Computed values

- BaPd5As2 in Immm, no. 71: DFT-r2SCAN elastic constant C44 0.4 GPa, elastic constant C55 21.6 GPa, elastic constant C66 26.9 GPa
- CsK2Fe3(P2O7)2Cl in P-1, no. 2: r2SCAN+U elastic constant C44 25.6 GPa, elastic constant C55 22.6 GPa, elastic constant C66 29.4 GPa, elastic constant C14 3.3 GPa, elastic constant C15 6.3 GPa, elastic constant C16 -2.6 GPa
- Ba2GdO4 in I4/mmm, no. 139: DFT-r2SCAN elastic constant C11 152 GPa, elastic constant C12 39.6 GPa, elastic constant C13 63.1 GPa, elastic constant C33 167 GPa, elastic constant C44 38.2 GPa, elastic constant C66 37.4 GPa
- brannerite-type MgV2O6 in C2/m: DFT-r2SCAN elastic constant C46 -2.6 GPa
- C24H23BrO3 in P1, no. 1: r2SCAN+rVV10 elastic constant C11 12.8 GPa, elastic constant C12 9.1 GPa, elastic constant C13 9.3 GPa, elastic constant C22 23.4 GPa, elastic constant C23 8.5 GPa, elastic constant C33 18.8 GPa
- C20H6F8N6O6 in P-1: r2SCAN+rVV10 elastic constant C11 20.9 GPa, elastic constant C12 8.7 GPa, elastic constant C13 8.4 GPa, elastic constant C22 20.1 GPa, elastic constant C23 14.1 GPa, elastic constant C33 29.4 GPa
- Rh4Pt3 in Imm2, no. 44: DFT-r2SCAN elastic constant C11 453 GPa, elastic constant C12 211 GPa, elastic constant C13 165 GPa, elastic constant C22 386 GPa, elastic constant C23 207 GPa, elastic constant C33 434 GPa
- SrCu5P2 in Immm, no. 71: DFT-r2SCAN elastic constant C11 162 GPa, elastic constant C12 61.6 GPa, elastic constant C13 73.0 GPa, elastic constant C22 225 GPa, elastic constant C23 48.3 GPa, elastic constant C33 197 GPa
- Fe3Al2B2 in Cmmm: DFT-r2SCAN elastic constant C11 361 GPa, elastic constant C12 107 GPa, elastic constant C13 109 GPa, elastic constant C22 232 GPa, elastic constant C23 113 GPa, elastic constant C33 339 GPa
- TlGdSe2 in R-3m, no. 166: r2SCAN+rVV10 elastic constant C11 80.4 GPa, elastic constant C12 22.9 GPa, elastic constant C13 30.5 GPa, elastic constant C33 74.8 GPa, elastic constant C44 29.7 GPa, elastic constant C14 12.1 GPa
- Th5Np3S8 in R-3m, no. 166: DFT-r2SCAN elastic constant C11 163 GPa, elastic constant C12 63.5 GPa, elastic constant C13 101 GPa, elastic constant C33 127 GPa, elastic constant C44 86.8 GPa, elastic constant C14 -51.2 GPa
- AgMn2S4 in Fd-3m, no. 227: DFT-r2SCAN elastic constant C11 90.1 GPa, elastic constant C12 73.3 GPa, elastic constant C44 31.5 GPa